First-principles data

* CSe2 [Pa-3]: HSEsol calculated smallest direct gap 3.234 eV, hole mass (harmonic mean over directions) 1.083 m_e
* HgZn4S3Se2 [Imm2], +2.4% biaxial strain in the (100) plane: hybrid DFT (HSE06) calculated smallest direct gap 1.756 eV, energy relative to the unstrained cell 9.406 meV/atom, mean in-plane stress, positive in tension 2.840 GPa